Task: estimate the HSE result for a defect pair of a boron-on-nitrogen antisite defect and substitutional carbon on the nitrogen site in h-BN [#194] (at the measured lattice, charge 0, spin 1/2, about C1 symmetry, nucleus: B with 2 N at 1.42 Å and 1 B at 1.60 Å, 1.6 Å from the atom with the most spin).
Answer: ¹¹B quadrupolar coupling constant CQ 4.34 MHz, nuclear quadrupole coupling asymmetry η 0.22, site spin magnetisation (Voronoi-cell integration) 0.057 electrons, Ns↑ − Ns↓ in the atom's PAW sphere 0.002 electrons and p-orbital spin population in the atom's PAW sphere 0.023 electrons